Simulation summary

crystal & case & theory & isotropic ¹H hyperfine coupling a [MHz] & axial ¹H hyperfine coupling b (A∥ = a + 2b) [MHz] & net spin on the atom (in its Voronoi cell) [electrons] \\
\hline
θ-aluminum(III) oxide & V_Al-H_i complex, charge 0, spin 1, on the Al site with 4 O at a mean 1.77 Å, about C1 symmetry, nucleus: H with 1 O at 0.97 Å, part of the defect, 6.21 Å from the atom with the most spin & HSE06 & -0.06 & 1.71 & 0.001 \\
beta-gallium sesquioxide & Li_Ga-H_i complex, charge +1, spin 1, on the Ga site with 4 O at a mean 1.84 Å, about Cs symmetry, nucleus: H with 1 O at 0.97 Å, part of the defect, 3.39 Å from the atom with the most spin & r2SCAN on HSE06 geometries & -0.37 & 1.03 & 0.000 \\